Computed values

| formula | system | functional | remark | transition-state energy relative to the separated reactants [eV] | E<sub>a</sub> from the adsorbed state [eV] | ΔE<sub>TS</sub> = E<sub>TS</sub>(with inhibitor) − E<sub>TS</sub>(without inhibitor), best site on each surface [eV] |
|---|---|---|---|---|---|---|
| amorphous SiO<sub>2</sub> with 4.1 OH per 100 Å² of surface | reaction O-H* + Hf(MeCp)2Me(OMe) → O-Hf(MeCp)2Me* + MeOH (Hf(MeCp)2Me(OMe) = methoxo(methyl)bis(methylcyclopentadienyl)hafnium) at a full inhibitor layer of butylphosphonic acid (bound by BuPO3H2 + OH* → PC4H10O3* + H2O; 3.4 per nm²), less one molecule per cell,, surface cell area 1.45 nm² | r2SCAN+rVV10 | not checked against measurements; a spectator ligand has slipped on or left its metal; from a constrained structure, not a true saddle; one patch of a glass that a learned potential made; the slab has a lower form | 0.54 | 1.39 | 1.35 |